Computed values

Within DFT (r2SCAN), an O atom (bonded to 4 In; 3.27 Å from the defect) at interstitial H (charge -1; as H on metal; nearest metals In at 1.8 Å, In at 2.1 Å, Zn at 3.0 Å, In at 3.1 Å and In at 3.4 Å) in amorphous phase of In-Ga-Zn-O with 4:1:1 cation stoichiometry (remark: such values missed their lab check; a learned potential made the glass; usually not the lowest form at this charge) is found to have a ¹⁷O QCC (C_Q) of 2.40 MHz and an EFG asymmetry parameter η of 0.78.
Within LAK on r2SCAN geometries, a Ga atom (neighbours O at 1.88, 1.89 and 1.93 Å; H at 1.53 Å; nearest metal Ga at 2.87 Å; 1.53 Å from the defect) at an O vacancy holding one H (charge -1; as H on metal; the missing O was bonded to 3 Ga; nearest metals Ga at 1.7 Å, Ga at 1.7 Å, Ga at 1.7 Å, Ga at 3.5 Å and Ga at 3.7 Å) in amorphous phase of In-Ga-Zn-O with 1:4:1 cation stoichiometry (remark: such values missed their lab check; a learned potential made the glass; metals trap two of the electrons, and in HSE06 such forms are almost never as stable as charge +1) is found to have a C_Q(⁷¹Ga) of -35.1 MHz and an EFG asymmetry parameter η of 0.26.
Within r2SCAN+rVV10, the reaction Hf-O + CH3OH → Hf-OCH3 + H-O of one molecule with one Hf-O bond in HfSiO4 in non-crystalline form (at one 2.19 Å bond picked as typical, with the attacked Hf bonded to 7 O, and the leaving O to 1 Si and 2 Hf at angles of 87° and 136° to the bond, at the transition state) (remark: a learned potential made the glass; other bonds change too; the attacked bond doesn't fully break) is found to have a Bader charge on the attacked Hf atom of 2.60 e, an atoms-in-molecules (AIM) net charge of the leaving oxygen of -1.48 e, a Bader charge on the O atom of the molecule of -1.20 e and a transferred-H Bader charge of 0.59 e.
Within DD-r2SCAN, Ni at an interstitial site (Ni(i)) in α-Al2O3 (net spin 1 μB at charge -1 and 0 μB at charge -2) (remark: one charge is never the lowest (negative U); such values missed their lab check) is found to have a vertical electron photoionization energy of the defect in charge state -2 of 4.00 eV and an Eem^vert (h⁺ capture, initial q = -2) of 6.15 eV.
Within PBEsol on r2SCAN geometries, substitutional titanium on an molybdenum site in a-Mo2C (mean over sites) (remark: not checked against measurements; a learned potential made the glass) is found to have a site-substitution energy against elemental bulk Ti and Mo of -1.04 eV.
Within LAK on r2SCAN geometries, an O atom (bonded to 1 In, 1 Ga and 2 Zn at 1.84 to 2.25 Å) in amorphous phase of In-Ga-Zn-O with 2:1:3 cation stoichiometry (defect-free, quenched sample 6) (remark: such values missed their lab check; a learned potential made the glass; the sign means little, as η is near 1) is found to have a ¹⁷O QCC (C_Q) of -1.97 MHz.
Au at an interstitial site (Au(i)) in wurtzite CdS (in the growth that favours it most, with chemical potentials relative to the elements of 0 eV for Au) was studied in r2SCAN+rVV10 with HSE06 band edges + a hydrogenic model with r2SCAN's band mass (remark: a lower state may be missing; not checked against measurements), where its defect formation energy at the valence band maximum (q = 0) equals 2.21 eV.
Mg_i in amorphous HfO2 (charge +2, mean over cells) was studied in r2SCAN+rVV10 on r2SCAN geometries (remark: not checked against measurements; a learned potential made the glass; a lower path may be missing), where its energy barrier to migrate 10 Å from the most stable site equals 2.82 eV.